{"formula": "InPt₂Tm₂", "sg": "No. 127", "xc": "DFT (PBE)", "D_calc [g/cm³]": 12.98, "decomposition energy ΔEd (compound minus competing phases) [meV atom⁻¹]": 16, "DOS at EF [per eV per atom]": 0.58}
{"formula": "NiK₂O₂", "sg": "No. 72", "xc": "r2SCAN meta-GGA", "D_calc [g/cm³]": 3.36, "decomposition energy ΔEd (compound minus competing phases) [meV atom⁻¹]": 178, "cohesive energy Ec [eV per atom]": 3.56}
{"formula": "PbPdBa", "sg": "No. 194", "xc": "DFT (PBE)", "D_calc [g/cm³]": 7.76, "decomposition energy ΔEd (compound minus competing phases) [meV atom⁻¹]": 75, "cohesive energy Ec [eV per atom]": 3.35, "DOS at EF [per eV per atom]": 1.31}
{"formula": "PdMg", "sg": "No. 123", "xc": "DFT (PBE)", "D_calc [g/cm³]": 6.72, "cohesive energy Ec [eV per atom]": 3.33, "DOS at EF [per eV per atom]": 0.32}